Simulation summary

Al3InZr12 in P4/mmm, no. 123 by r²SCAN → phonon-limited resistivity at 300 K 45 μΩ cm
BiCa3P in Pnma, no. 62, holes in the valence band by HSE06 + SOC → highest power factor over relaxation time (300 K) 3.8 ×10¹⁰ W/(m K² s), highest power factor over relaxation time (600 K) 11 ×10¹⁰ W/(m K² s), highest power factor over relaxation time (900 K) 15 ×10¹⁰ W/(m K² s)
monoclinic dicopper tin trisulfide by r²SCAN → mean phonon frequency 188 cm-1, Debye temperature of the mean phonon frequency 361 K, widest phonon gap 74 cm-1, zero point energy 35.0 meV/atom, isochoric specific heat at 298 K 0.402 J/(g K); vs measured: Cu2SnS3 (phase not stated): Debye temperature = 214 K
CsMnCl3·2H2O in Pcca, no. 54 by r2SCAN+U → mean phonon frequency (Cs) 49 cm-1, mean phonon frequency (Mn) 157 cm-1, mean phonon frequency (O) 378 cm-1, mean phonon frequency (H) 1654 cm-1, mean phonon frequency (Cl) 142 cm-1
hafnium triselenide in P21/m, no. 11, n-type conduction by HSE06 + SOC → Seebeck coefficient at 300 K (doping 1e+18 per cm³) -556 μV/K, Seebeck coefficient at 300 K (doping 1e+19 per cm³) -359 μV/K, Seebeck coefficient at 300 K (doping 1e+20 per cm³) -173 μV/K, Seebeck coefficient at 300 K (doping 1e+21 per cm³) -43 μV/K
ZnCu2SiTeS3 in Cm, no. 8 by r²SCAN → percent change of axes for 1 percent of volume (a) 0.31, percent change of axes for 1 percent of volume (b) 0.38, percent change of axes for 1 percent of volume (c) 0.30
SnBe2SiP4 in I-4, no. 82 by r²SCAN → highest mode slope 12.3 cm-1/GPa, highest mode Gruneisen parameter 1.82, least Gruneisen parameter of modes from 50 cm-1 -0.5, bulk modulus 88 GPa
Cd4HgSe5 in R3m, no. 160 by r2SCAN+rVV10 (remark: without LO-TO splitting) → highest zone-center phonon 199 cm⁻¹
Cu3PSe4 in Pmn21 by r²SCAN → isochoric specific heat at 298 K 0.348 J/(g K)
silicon monoselenide in Cmc21, no. 36, at a temperature of 300 K by r2SCAN+rVV10 → lattice thermal conductivity within one 100 nm grain (a) 10 W/(m K), lattice thermal conductivity within one 100 nm grain (b) 0.62 W/(m K), lattice thermal conductivity within one 100 nm grain (c) 11 W/(m K)
SrTi4(PO4)6 in R-3, holes by r2SCAN + SOC (remark: The holes are so heavy that they may hop rather than move in bands, which the calculation assumes) → highest power factor over relaxation time (300 K) 4.8 ×10¹⁰ W/(m K² s), highest power factor over relaxation time (600 K) 4.2 ×10¹⁰ W/(m K² s), highest power factor over relaxation time (900 K) 4.2 ×10¹⁰ W/(m K² s)
Mo2ScAgO8 in P-3m1, no. 164, holes in the valence band by r2SCAN + SOC (remark: The holes are so heavy that they may hop rather than move in bands, which the calculation assumes) → highest power factor over relaxation time (300 K) 2.3 ×10¹⁰ W/(m K² s), highest power factor over relaxation time (600 K) 1.7 ×10¹⁰ W/(m K² s), highest power factor over relaxation time (900 K) 1.3 ×10¹⁰ W/(m K² s)